First-principles data

* B–Hf pair (neutral atoms, isolated), hafnium projectile, boron target at rest, energies in the laboratory system, classical scattering by the repulsive branch of the lowest state identified: scalar-relativistic r2SCAN (remark: not checked against measurements) nuclear stopping cross section (at 1751 eV) 466 eV Å², nuclear stopping cross section (at 5253 eV) 820 eV Å², nuclear stopping cross section (at 17512 eV) 1310 eV Å², nuclear stopping cross section (at 52535 eV) 1800 eV Å²
* gas-phase dissociation PPhCl2 → PCl2 + Ph: ωB97M-V//ωB97X-D3(BJ) (remark: not checked against measurements) bond dissociation energy at 0 K 3.45 eV
* rutile cell of 8 TiO2 formula units with substitution of 1 Gd for Ti and 1 F for O, lowest-energy arrangement identified, zero stress, space group P1, ideal rutile cell setting with a ≤ b: LDA (remark: not checked against measurements; undoped rutile TiO2 comes out much too soft; includes local shifts around the defects) mean polar displacement of Ti along a 0.002 Å, mean polar displacement of Ti along b 0.000 Å, mean polar displacement of Ti along c 0.008 Å
* elementary step Ta(CH3O)2N* → Ta(CH3O)2* + N* over the nitrogen-terminated (10-11) facet of ε-phase TaN: optB88-vdW//rev-vdW-DF2 (remark: this method puts whole depositions too far uphill) reaction energy (each species adsorbed separately) 1.11 eV
* amorphous In-Ga-Zn oxide (In:Ga:Zn = 5:1:3), O atom (bonded to 2 In and 2 Ga; to 2 In and 1 Ga without the defect; 3.47 Å from the defect) at an O vacancy (charge +2; the missing O was bonded to 1 Ga and 2 Zn; nearest metals Zn at 2.4 Å, Ga at 2.5 Å, Zn at 2.7 Å, Zn at 3.0 Å and Zn at 3.4 Å): r²SCAN (remark: such values missed their lab check; a learned potential made the glass; includes a lasting rearrangement of the glass) quadrupole coupling C_Q of ¹⁷O 1.61 MHz, field-gradient asymmetry η 0.55
* gas-phase reaction MoBr5 + SiH4 → MoHBr4 + SiH3Br: transition-state theory on CCSD(T)//PBE0-D3(BJ) (remark: not checked against measurements) log10 of the rate per molecule in s⁻¹ under 100 Pa of the co-reactant (200 °C) -3.5, log10 of the rate per molecule in s⁻¹ under 100 Pa of the co-reactant (300 °C) -2.5, log10 of the rate per molecule in s⁻¹ under 100 Pa of the co-reactant (400 °C) -1.8
* a shorted capacitor of polar (Pca21) Hf0.5Zr0.5O2 (111) between Ru(0001) electrodes, 6 cation planes thick, ordered alloy, hcp Ru strained to fit the film, abrupt single-domain model, polarization counted from cubic fluorite, polarized from bottom to top, with one O vacancy in the outermost layer at the top interface, one per 45 Å², neutral cell: PBEsol with a finer k-mesh on r2SCAN+rVV10 geometries (remark: not checked against measurements) vacancy formation energy (relative to O2 at 0 K, uncorrected) 3.77 eV
* Mg and Zr co-doped wurtzite AlN (8.33% and 8.33% of cation sites, respectively), (0001) film, ε_xx = ε_yy = 0%, single SQS cell (Al40Mg4Zr4N48), single ferroelectric domain: LDA (remark: not checked against measurements) elastic constant C11 345 GPa, elastic constant C12 146 GPa, elastic constant C13 122 GPa, elastic constant C33 288 GPa, elastic constant C44 102 GPa